compound	case	theory	remark	infrared intensity (per cell, summed over both in-plane directions) [km/mol]
(101) surface of α-cristobalite SiO2 with 4.9 Q³ silanols/nm²	band of the O-H stretch of weakly hydrogen-bonded OH bonded to Si (the 2nd highest in wavenumber of 3 such; 2 modes per cell) at the reacting site after the step O-H* + HfCp2Cl2 → O-Hf(C5H5)2Cl* + HCl, 1.6 nm² supercell	GGA-PBEsol	not checked against measurements; the product may have lower forms; rough, from few k-points	750